First-principles data

At the ωB97M-V without VV10//ωB97X-D3(BJ) level, gaseous SnFI2 (name: fluorodiiodotin) shows a μ of 2.18 D.